PBEsol predicts that AuDyIn (#189) (remark: 4f moments left out) has a total magnetic moment per atom of 0.0 μB per atom. r2SCAN+rVV10 gives Ga3Te4 (#215) a total magnetic moment per atom of 0.0 μB per atom. r2SCAN+rVV10 gives HfPd15Sn4 (P4/mmm) a total magnetic moment per atom of 0.0 μB per atom. r2SCAN gives CrVO4-type InO4P (#63) a total magnetic moment per atom of 0.0 μB per atom.